Computed values

a-InGaZnO₄, O atom (neighbours Ga at 1.87 Å (which has 3 O), Ga at 2.00 Å (5 O), In at 2.07 Å (4 O); 2.39 Å from the defect) at an O vacancy (charge +1; the missing O was bonded to 2 In, 1 Ga and 1 Zn; nearest metals Ga at 1.7 Å, In at 2.4 Å, Zn at 2.6 Å, In at 2.8 Å and Zn at 3.2 Å)
functional: HSE06 on r²SCAN geometries
remark: a learned potential made the glass; this form is never the stable one in HSE06
local s spin magnetization inside the PAW sphere: 0.007 electrons
spin-up minus spin-down p occupancy of the atom's PAW sphere: 0.061 electrons